1. BiBa<sub>3</sub>As<sub>4</sub> [Immm, orthorhombic], +2.25% axial strain in the [001] direction: optB88-vdW (remark: doubtful) density of states within about 0.2 eV of the Fermi energy 0.367 states/eV per atom
2. Mg<sub>2</sub>AsN<sub>3</sub> [Cmc2<sub>1</sub>, orthorhombic], under +2.25% shear between [100] and [001]: DFT-r2SCAN threshold energy for strong absorption (10 per micrometer) 4.600 eV, spectral reflectance at 589 nm 13.90 %, refractive index n (λ = 589 nm) 2.189, 589 nm extinction coefficient 0.000, refractive index n (λ = 193 nm) 2.593, 193 nm extinction coefficient 0.859
3. NiCo<sub>3</sub>Ir [Imm2, orthorhombic], (010)-plane biaxial strain: +1%: DFT-PBEsol average volume per atom 11 Å³/atom
4. orthorhombic Rh₅RuMoTa [Pmm2, orthorhombic]: BLYP (remark: doubtful: it includes the strain energy of another functional's geometry) E<sub>f</sub> -0.3 eV/atom
5. InAu<sub>2</sub>Pd [P3m1, trigonal], -2.25% axial strain in the [11-20] direction: WC calculated VBM–CBM gap 0.0 eV
6. FeCsF<sub>6</sub> [R-3, rhombohedral]: PET-OMat-S (machine-learned potential) lowest ω<sub>opt</sub>(Γ) (< 0 if imaginary) 48.67 cm⁻¹
7. AlScLa<sub>2</sub>O<sub>6</sub> [C2/m, monoclinic]: DFT-HSE06 average volume per atom 12 Å³/atom
8. Zn<sub>7</sub>Se<sub>5</sub>Te<sub>2</sub> [R3m, rhombohedral]: SCAN+rVV10 calculated minimum direct energy gap 0.859 eV
9. Co<sub>2</sub>VW<sub>2</sub>Si<sub>4</sub> [P3m1, trigonal]: PET-OMat-S (machine-learned potential) E<sub>f</sub> 0.0 eV/atom
10. Pd<sub>2</sub>Ge<sub>3</sub> [P6<sub>3</sub>/mmc, hexagonal]: rMS-RPBEl average volume per atom 17 Å³/atom
11. PdSe [P6<sub>3</sub>/mmc, hexagonal]: r²SCAN+rVV10 (remark: doubtful) avg. Fermi velocity v<sub>F</sub> 4.624 10⁵ m/s
12. B<sub>4</sub>NP<sub>2</sub>As [P3m1, trigonal]: PET-MAD-S 1.6 (machine-learned potential) incompressibility 170 GPa